* Zr4BN3 (Pm-3m): r²SCAN bulk modulus 234 GPa
* trigonal Re2NiZn2TeO14(0001) (P-3): r2SCAN+rVV10 semilocal electron affinity 7.73 eV, semilocal ionisation energy 9.28 eV
* orthorhombic Th2Zn6Lu2O6S7 (Amm2), neutral missing oxygen atom (VO), in the oxygen-rich limit: r²SCAN formation energy 6.93 eV
* orthorhombic HfTaCo5Ni intermetallic (Immm): r²SCAN density 12.08 g/cm³, energy above competing phases 90 meV/atom, cohesive energy 5.46 eV/atom, states at Fermi level 0.62 per eV per atom